Simulation summary

According to transition-state theory on r2SCAN+rVV10, the reaction GeH4(g) → GeH3* + H* (dissociative adsorption) at the two atoms of one dimer (bare Ge and bare Ge) on clean Ge(001)-2×1, strained by −1.5% in its plane (2.48 nm² cell) (remark: this method missed its lab check on barriers) has a log10 of the number of barrier crossings per second per free site from the gas at 1 Torr, 300 °C of 0.5, a log10 of the number of barrier crossings per second per free site from the gas at 1 Torr, 400 °C of 0.9, a log10 of the number of barrier crossings per second per free site from the gas at 1 Torr, 500 °C of 1.2, a log₁₀ of the first-order rate constant for reaction from the adsorbed state, in s⁻¹, at 300 °C of 6.9, a log₁₀ of the first-order rate constant for reaction from the adsorbed state, in s⁻¹, at 400 °C of 7.7 and a log₁₀ of the first-order rate constant for reaction from the adsorbed state, in s⁻¹, at 500 °C of 8.3. At the transition-state theory on rev-vdW-DF2//r2SCAN+rVV10 level, the etch step (*N)HfF3 + H2O(g) → *NH + HfF3(OH)(g) (H2O breaking the last Hf-N back bond; once the site has reacted with 2 HF; Hf in place of the reacting Si atom; the site also has a dative bond to *NH2) on β-Si₃N₄(0001) slab capped with 6.0 NH₂/nm² and 6.0 NH/nm² (1.50 nm² supercell) (remark: r2SCAN+rVV10 missed its lab check on barriers; the products lie above the transition state) shows a decadic logarithm of the barrier-crossing frequency per vacant site in s⁻¹ from the gas at 1 Torr and 25 °C of -1.0, a decadic logarithm of the barrier-crossing frequency per vacant site in s⁻¹ from the gas at 1 Torr and 250 °C of -0.1, a decadic logarithm of the barrier-crossing frequency per vacant site in s⁻¹ from the gas at 1 Torr and 600 °C of 0.4, a base-10 logarithm of the first-order rate constant in s⁻¹ for reaction of the adsorbed reactant at 25 °C of 3.7, a base-10 logarithm of the first-order rate constant in s⁻¹ for reaction of the adsorbed reactant at 250 °C of 7.3 and a base-10 logarithm of the first-order rate constant in s⁻¹ for reaction of the adsorbed reactant at 600 °C of 9.2. According to transition-state theory on HSE06-D3(BJ)//r2SCAN+rVV10 with a ωB97M-V cluster correction, the reaction Si-H* + ZrCl4 → Si-Cl* + ZrHCl3 (ligand's swap with surface hydrogen) on Si(100)-2×1 slab with the dangling bond of every dimer atom saturated by one H (1.18 nm² surface cell) (remark: not checked against measurements; the products lie above the transition state) has a log10 of the number of barrier crossings per second per free site from the gas at 1 Torr and 100 °C of -7.5, a log10 of the number of barrier crossings per second per free site from the gas at 1 Torr and 200 °C of -5.8, a log10 of the number of barrier crossings per second per free site from the gas at 1 Torr and 300 °C of -4.6, a log10 of the number of barrier crossings per second per free site from the gas at 1 Torr and 400 °C of -3.8, a log10 of the first-order rate constant in s⁻¹ for barrier crossing from the adsorbed state at 100 °C of -3.7 and a log10 of the first-order rate constant in s⁻¹ for barrier crossing from the adsorbed state at 200 °C of -0.4. According to transition-state theory on ωB97M-V//r2SCAN+rVV10 with a CCSD(T) cluster correction, the etch step (*O)2SiF2 + HF(g) → (*O)SiF3 + *OH (HF breaking the Si-O back bond; once the site has reacted with 1 HF) on OH-terminated a-SiO₂, 4.1 OH/nm² (initial first coordination shell of one Si: F at 1.57, 1.58 Å and O at 1.59, 1.61 Å, in-plane cell area 1.45 nm²) (remark: r2SCAN+rVV10 missed its lab check on barriers; one patch of a glass that a learned potential made; one site of one small amorphous model; the surface is metastable, as it has a lower form) has a common logarithm of the reaction frequency per free site in s⁻¹ at 25 °C, gas supplied at 1 Torr of -12.9, a common logarithm of the reaction frequency per free site in s⁻¹ at 250 °C, gas supplied at 1 Torr of -6.3, a common logarithm of the reaction frequency per free site in s⁻¹ at 600 °C, gas supplied at 1 Torr of -2.7, a log10 of the first-order rate constant in s⁻¹ for reaction of the adsorbed reactant at 25 °C of -12.2, a log10 of the first-order rate constant in s⁻¹ for reaction of the adsorbed reactant at 250 °C of -1.6 and a log10 of the first-order rate constant in s⁻¹ for reaction of the adsorbed reactant at 600 °C of 4.0. According to transition-state theory on rev-vdW-DF2//r2SCAN+rVV10, the reaction Si2H6(g) → SiH3* + SiH3* (dissociative adsorption; SiH3 goes to the Si atom and SiH3 to the Ge atom) at two neighbouring rebonded atoms at a step's foot (bare Si and bare Ge) on otherwise H-covered Si(001)-2×1 with rebonded SB steps (4.73 nm² cell) (remark: r2SCAN+rVV10 missed its lab check on barriers) has a log10 of the number of barrier crossings per second per free site from the gas at 1 Torr, 400 °C of 4.0, a log10 of the number of barrier crossings per second per free site from the gas at 1 Torr, 600 °C of 3.6, a log10 of the number of barrier crossings per second per free site from the gas at 1 Torr, 800 °C of 3.3, a log10 of the number of barrier crossings per second per free site from the gas at 1 Torr, 1000 °C of 3.2, a log₁₀ of the first-order rate constant for reaction from the adsorbed state, in s⁻¹, at 400 °C of 9.4 and a log₁₀ of the first-order rate constant for reaction from the adsorbed state, in s⁻¹, at 600 °C of 10.1. According to transition-state theory on r2SCAN+rVV10, the reaction NH2* + H2S → SH* + NH3 (surface group's replacement) on (101̄0) surface of AlN with one NH₂ group on each outermost aluminum atom and one hydrogen atom on each outermost nitrogen atom (0.93 nm² surface cell) (remark: not checked against measurements) has a log10 of the number of barrier crossings per second per free site from the gas at 1 Torr and 100 °C of -8.9, a log10 of the number of barrier crossings per second per free site from the gas at 1 Torr and 200 °C of -6.7, a log10 of the number of barrier crossings per second per free site from the gas at 1 Torr and 300 °C of -5.2, a log10 of the number of barrier crossings per second per free site from the gas at 1 Torr and 400 °C of -4.2, a log10 of the rate constant of crossing the barrier in s⁻¹ (from an intermediate, 100 °C) of -3.3 and a log10 of the rate constant of crossing the barrier in s⁻¹ (from an intermediate, 200 °C) of 0.0. At the transition-state theory on rev-vdW-DF2//r2SCAN+rVV10 level, the ligand transfer F* + BCl3 → Cl* + BFCl2, which hands Cl to a top Hf atom (originally bonded to 5 F and 1 O) on amorphous HfO₂ with 6.7 F/nm² (surface unit cell of 1.19 nm²) (remark: r2SCAN+rVV10 missed its lab check on barriers; a higher saddle may lie on the way; a lower path may exist; much of the barrier may be the way back from a partly reacted state; one patch of a glass that a learned potential made; the barrier may be largely the molecule's release from another site; the surface is metastable, as it has a lower form) shows a common logarithm of the reaction frequency per free site in s⁻¹ at 150 °C, gas supplied at 1 Torr of 0.6, a common logarithm of the reaction frequency per free site in s⁻¹ at 250 °C, gas supplied at 1 Torr of 0.7, a common logarithm of the reaction frequency per free site in s⁻¹ at 350 °C, gas supplied at 1 Torr of 0.9, a log10 of the first-order rate constant in s⁻¹ for reaction of the adsorbed reactant at 150 °C of 1.3, a log10 of the first-order rate constant in s⁻¹ for reaction of the adsorbed reactant at 250 °C of 3.7 and a log10 of the first-order rate constant in s⁻¹ for reaction of the adsorbed reactant at 350 °C of 5.3. According to transition-state theory on HSE06-D3(BJ)//r2SCAN+rVV10, the ligand transfer F* + Al(CH3)3 → CH3* + AlF(CH3)2, which hands CH3 to a top Y atom (originally bonded to 8 F) on (010) surface of YF₃ (surface unit cell of 1.66 nm²) (remark: r2SCAN+rVV10 missed its lab check on barriers; a higher saddle may lie on the way; a lower path may exist; the products lie above the transition state; the saddle may be that of another motion) has a common logarithm of the reaction frequency per free site in s⁻¹ at 250 °C, gas supplied at 1 Torr of -0.4, a common logarithm of the reaction frequency per free site in s⁻¹ at 350 °C, gas supplied at 1 Torr of -0.2, a log10 of the first-order rate constant in s⁻¹ for reaction of the adsorbed reactant at 150 °C of -1.1, a log10 of the first-order rate constant in s⁻¹ for reaction of the adsorbed reactant at 250 °C of 1.6 and a log10 of the first-order rate constant in s⁻¹ for reaction of the adsorbed reactant at 350 °C of 3.5. According to transition-state theory on HSE06-D3(BJ)//r2SCAN+rVV10, the ligand transfer F* + SiHCl(CH3)2 → Cl* + SiHF(CH3)2, which hands Cl to a top Zn atom (originally bonded to 5 F) on (110) surface of ZnF₂ (surface unit cell of 1.65 nm²) (remark: r2SCAN+rVV10 missed its lab check on barriers) has a common logarithm of the reaction frequency per free site in s⁻¹ at 150 °C, gas supplied at 1 Torr of 1.7, a common logarithm of the reaction frequency per free site in s⁻¹ at 250 °C, gas supplied at 1 Torr of 1.5, a common logarithm of the reaction frequency per free site in s⁻¹ at 350 °C, gas supplied at 1 Torr of 1.3, a log10 of the first-order rate constant in s⁻¹ for reaction of the adsorbed reactant at 150 °C of 2.1, a log10 of the first-order rate constant in s⁻¹ for reaction of the adsorbed reactant at 250 °C of 4.1 and a log10 of the first-order rate constant in s⁻¹ for reaction of the adsorbed reactant at 350 °C of 5.4. According to transition-state theory on r2SCAN+rVV10, the reaction Zn(CH3)2(g) → ZnCH3* + CH3* (dissociative adsorption) at the two atoms of one dimer (bare As and bare As) on clean GaAs(001)-c(4×4)β (the dimer is the middle one of its block, 1.28 nm² cell) (remark: this method missed its lab check on barriers; other bonds change too) has a log10 of the number of barrier crossings per second per free site from the gas at 1 Torr, 400 °C of -3.9, a log10 of the number of barrier crossings per second per free site from the gas at 1 Torr, 550 °C of -2.7, a log10 of the number of barrier crossings per second per free site from the gas at 1 Torr, 700 °C of -1.9, a log₁₀ of the first-order rate constant for reaction from the adsorbed state, in s⁻¹, at 400 °C of 3.6, a log₁₀ of the first-order rate constant for reaction from the adsorbed state, in s⁻¹, at 550 °C of 5.3 and a log₁₀ of the first-order rate constant for reaction from the adsorbed state, in s⁻¹, at 700 °C of 6.5. At the transition-state theory on ωB97M-V//r2SCAN+rVV10 level, the reaction H2(g) + CH3* → H* + CH4(g) (exchange with a surface group; the molecule's H atom bonds to the surface group's C atom, and the rest of the molecule stays on the surface) at a surface Ga atom on otherwise H-covered GaN(0001) (H on three top atoms in four, a neighbouring Ga bears H, 1.05 nm² cell) (remark: not checked against measurements) shows a log10 of the number of barrier crossings per second per free site from the gas at 1 Torr, 700 °C of -1.8, a log10 of the number of barrier crossings per second per free site from the gas at 1 Torr, 900 °C of -0.9 and a log10 of the number of barrier crossings per second per free site from the gas at 1 Torr, 1100 °C of -0.3. According to transition-state theory on r2SCAN+rVV10, the etch step CHF3(g) → CHF2 (on 1 Pt) + F (on 1 Pt) (CHF3 breaking its C-F bond) on clean Pt(111) (surface unit cell of 1.07 nm²) (remark: not checked against measurements; its electronic state is in doubt) has a common logarithm of the reaction frequency per free site in s⁻¹ at 25 °C, gas supplied at 1 Torr of -28.6, a common logarithm of the reaction frequency per free site in s⁻¹ at 250 °C, gas supplied at 1 Torr of -15.1, a common logarithm of the reaction frequency per free site in s⁻¹ at 600 °C, gas supplied at 1 Torr of -7.6, a log10 of the first-order rate constant in s⁻¹ for reaction of the adsorbed reactant at 25 °C of -23.0, a log10 of the first-order rate constant in s⁻¹ for reaction of the adsorbed reactant at 250 °C of -7.7 and a log10 of the first-order rate constant in s⁻¹ for reaction of the adsorbed reactant at 600 °C of 0.5.